Calculated properties

DFT (r2SCAN) gives Ba2 N2 O11 Ti6 (space group C2/m) a ⟨q_Bader⟩(Ba) of 1.64 e, a ⟨q_Bader⟩(Ti) of 2.26 e, a ⟨q_Bader⟩(O) of -1.26 e and a ⟨q_Bader⟩(N) of -1.53 e. DFT (r2SCAN) predicts that MoPt2-type CrNi2 has a ⟨q_Bader⟩(Cr) of 0.73 e and a ⟨q_Bader⟩(Ni) of -0.36 e.